r2SCAN+rVV10 gives the reaction Na-O + NH3 → Na-NH2 + H-O of one molecule with one Na-O bond in amorphous Na2Si2O5 (at one 2.33 Å bond picked as typical, with the attacked Na bonded to 5 O, and the leaving O to 1 Si and 3 Na at angles of 94°, 101° and 113° to the bond, in the product) (remark: a learned potential made the glass; other bonds change too; the attacked bond doesn't fully break) a distance from the attacked Na to the leaving O of 2.48 Å, a distance from the attacked Na to the molecule's N of 2.27 Å, a distance from the molecule's N to the transferred H of 4.16 Å and a distance from the leaving O to the transferred H of 0.98 Å.